Simulation summary

MN12-SX predicts that a neutral Kr interstitial in Mg3Zr (P4/mmm) (48-atom cell) has a density of states within about 0.4 eV of the Fermi level of 0.485 states/eV per atom. DFT (LDA) predicts that a neutral Ag vacancy defect (VAg) (site 6 of 6) in orthorhombic Sn<sub>3</sub>CuAg<sub>11</sub>Sb (Pmm2) (calculated in a cell of 32 atoms) has a density of states within about 0.4 eV of the Fermi level of 0.284 states/eV per atom. HSE12s gives orthorhombic IrTaSi (Pnma) a density of states within about 0.4 eV of the Fermi level of 0.188 states/eV per atom. DFT-PBEsol predicts that Hf2NbVN4 (Cm) has a density of states within about 0.4 eV of the Fermi level of 0.293 states/eV per atom.